Compound & Symmetry & Case & Functional & Remark & Result \\
\hline
SnC & P63mc & +0.8% uniaxial strain along [11-20] & HSE06@PBE & - & calculated E$_g$ (direct) 1.537 eV \\
TlBiF$_6$ & R$\bar{3}$ & - & DFT-PBEsol & - & directional harmonic mean hole mass ⟨1/m$_h$*⟩⁻¹ 2.952 m_e \\
Ca$_3$LaPd$_4$ & P4/mmm & - & DFT-r2SCAN & - & E$_{form}$ -0.71 eV per atom \\
CoNi3Pd2 & P3m1 & - & N12 & - & magnetic moment 0.64 μB per atom \\
CS$_2$ & Pnma & under 1.5 GPa & PBEsol+D3(BJ) & - & lowest optical-branch frequency at the BZ center (negative for an imaginary mode) 34.46 cm-1 \\
AgH$_4$C$_2$N$_3$S$_2$ & P2$_1$/c & - & evGW0@r2SCAN & - & calculated bandgap energy 4.45 eV \\
Co$_2$P$_2$O$_7$ & P2$_1$/c & - & ωB97X & - & magnetic moment 0.55 μB per atom \\
Hf$_2$ZrTiO$_8$ & P$\bar{4}$2m & -0.5% (001) biaxial strain & DFT-PBEsol & without LO-TO splitting & maximum zone-center phonon frequency (no LO-TO splitting) 734 cm-1 \\
W$_2$MnPtNi$_2$ & P4mm & - & SOGGA & - & magnetic moment 0.00 μB per atom \\
Mo3Pt5 & P4/mmm & - & DFT-HSE06 & - & calculated bandgap energy 0.00 eV \\
Mn$_3$Pt$_2$Fe$_3$ & R$\bar{3}$m & under 4.5 GPa & DFT-PBEsol & not the ground state & near-Fermi-level density of states (DOS, window half-width ≈ 0.2 eV) 1.088 states/eV per atom; spin polarization around the Fermi energy 7.59 %; maximum site-projected spin moment 3.003 Bohr magnetons \\
Sr$_3$Au$_2$Fe$_2$O$_5$Se$_2$ & I4/mmm & - & DFT-r2SCAN & - & magnetic moment 0.69 μB per atom \\
NpS & Pm$\bar{3}$m & - & DFT-r2SCAN & doubtful & elastic constant C$_{11}$ 60.59 GPa; elastic constant C$_{12}$ 95.62 GPa; elastic constant C$_{44}$ -20.40 GPa \\
Sc$_2$CI$_2$ & P$\bar{3}$m1 & -0.5% (0001) biaxial strain & r2SCAN+D3(BJ) & - & calculated bandgap energy 0.25 eV \\
Ni3Ag3Sn2 & P4mm & - & PET-OMat-S (machine-learned potential) & doubtful: it relaxed to a cell whose proportions differ from the given one's by over 8% & E$_{form}$ -0.02 eV per atom \\
CrPd$_2$Zn$_6$ & C2/m & - & MACE-MPA-0 (machine-learned potential) & - & atomic volume 14.7 Å³ per atom \\
GaAl$_3$P$_3$As & R3m & - & DFT-HSE06 & - & electron effective mass 0.32 m_e \\
K2CaBr4 & I4/mmm & - & DFT-PBEsol & - & atomic volume 36.5 Å³ per atom \\
Fe$_6$Al$_2$O & Fm$\bar{3}$m & 120° magnetic order & DFT (LDA) & - & magnetic moment 0.00 μB per atom \\
Na$_2$Al$_2$SeS$_3$ & C2 & - & DFT-PBEsol & - & lowest optical-branch frequency at the BZ center (negative for an imaginary mode) 78.49 cm-1; mean clamped-ion dielectric constant 4.348; polarization-averaged long-wavelength refractive index 2.085 \\
Ti$_2$PBi & P6$_3$/mmc & - & PET-MAD-S 1.6 (machine-learned potential) & - & bulk modulus 108 GPa \\
BeCu$_4$S$_5$ & R3m & +0.5% (11$\bar{2}$0) biaxial strain & DFT-r2SCAN & - & length of lattice vector a 3.585 Å; c-axis length 45.37 Å; theoretical density 4.200 g/cm3; mean nearest-neighbour (NN) spacing 2.199 Å; min. S–1NN distance 2.125 Å; longest S–X distance (X = first-shell neighbor) 2.295 Å \\
VPd$_2$Au & P4/mmm & - & DFT-r2SCAN & - & length of lattice vector a 2.762 Å; c-axis length 7.897 Å; theoretical density 12.70 g/cm3; mean nearest-neighbour (NN) spacing 2.674 Å; shortest interatomic distance involving Au 2.762 Å \\
Ti$_2$Ta$_2$S$_5$Se$_3$ & P3m1 & under 3 GPa & HSE06+D3(BJ) & - & near-Fermi-level density of states (DOS, window half-width ≈ 0.4 eV) 0.284 states/eV per atom \\